DFT results

Within HSE, the N–N complex (Nᵢ–Nᵢ) in baddeleyite-type HfO₂ (charge +1, spin 1/2, about C1 symmetry, nucleus: O with 3 Hf at 2.04 to 2.12 Å, 2.53 Å from the atom with the most spin) (remark: this charge is never the stable one) is found to have a ¹⁷O A-tensor eigenvalue of smallest magnitude of -5.80 MHz, a ¹⁷O principal hyperfine coupling constant (middle by magnitude) of -5.93 MHz, a largest-magnitude principal value of the ¹⁷O hyperfine tensor of -18.7 MHz and a core contribution to the ¹⁷O Fermi contact term of 3.28 MHz.

An Ag interstitial (Agᵢ) in alpha-quartz SiO₂ (charge 0, spin 1/2, about C2 symmetry, nucleus: O with 2 Si at 1.61 Å, 3.38 Å from the atom with the most spin, mean of 2 alike) was studied in HSE (remark: this charge is never the stable one), where its ¹⁷O A-tensor eigenvalue of smallest magnitude equals -8.09 MHz, its ¹⁷O principal hyperfine coupling constant (middle by magnitude) equals -8.15 MHz, its largest-magnitude principal value of the ¹⁷O hyperfine tensor equals -10.7 MHz and its core contribution to the ¹⁷O Fermi contact term equals 0.36 MHz.

Within HSE, the vacancy–Si complex (VO–SiAl) in α-Al₂O₃ [R3̄c] (charge -2, spin 1/2, about C1 symmetry, nucleus: O with 3 Al at 1.76 to 1.83 Å, 2.74 Å from the atom with the most spin) is found to have a ¹⁷O A-tensor eigenvalue of smallest magnitude of -50.1 MHz, a ¹⁷O principal hyperfine coupling constant (middle by magnitude) of -50.2 MHz, a largest-magnitude principal value of the ¹⁷O hyperfine tensor of -72.4 MHz and a core contribution to the ¹⁷O Fermi contact term of 5.08 MHz.

Within HSE, Cu incorporated on the Hf sublattice (CuHf) in monoclinic ordered Hf₀.₅Zr₀.₅O₂ [Pc] (polar orthorhombic phase, Hf and Zr in alternate (001) planes, charge +1, spin 2, about C1 symmetry, nucleus: O with 1 Cu at 2.04 Å, 1 Zr at 2.38 Å and 1 Hf at 2.39 Å, 2.04 Å from the atom with the most spin, mean of 2 alike) (remark: this charge is never the stable one; a lower, rearranged state exists) is found to have a ¹⁷O A-tensor eigenvalue of smallest magnitude of 0.67 MHz, a ¹⁷O principal hyperfine coupling constant (middle by magnitude) of 13.8 MHz, a largest-magnitude principal value of the ¹⁷O hyperfine tensor of -82.9 MHz and a core contribution to the ¹⁷O Fermi contact term of 31.9 MHz.

Within HSE, Cl incorporated on the O sublattice (ClO) in monoclinic ZrO₂ [P2₁/c] (charge +2, spin 1/2, on the O site with 3 Zr at a mean 2.09 Å, about C1 symmetry, nucleus: O with 3 Zr at 2.05 to 2.18 Å, 2.62 Å from the atom with the most spin) (remark: this charge is never the stable one) is found to have a ¹⁷O A-tensor eigenvalue of smallest magnitude of -1.07 MHz, a ¹⁷O principal hyperfine coupling constant (middle by magnitude) of -1.48 MHz, a largest-magnitude principal value of the ¹⁷O hyperfine tensor of -32.1 MHz and a core contribution to the ¹⁷O Fermi contact term of 8.65 MHz.